rev-vdW-DF2 predicts that the band of the Ge-Cl stretch of Cl bonded to Ge (mixed with the motion of the slab's own bonds; one mode per cell) at the reacting site after the step SiH2Cl2(g) → SiH2Cl* + Cl* (at two bonded surface atoms (bare Ge and bare Ge)) on Si(110) covered with hydrogen except at the reacting site (cell covering 1.3 square nanometres) (remark: not checked against measurements; the product may have lower forms; less sure, as it couples to atoms that were held) has an infrared intensity per cell for polarization perpendicular to the surface of 2.9 km/mol. PBEsol on r2SCAN geometries predicts that Cu_i in amorphous Na2Si2O5 (+1 charge state, Fermi level at the middle of the gap, averaged over supercells using the most stable site in each) (remark: not checked against measurements; a learned potential made the glass) has a dissolution energy relative to bulk Cu of 1.06 eV and a solution energy (atomic Cu reference) of -3.01 eV.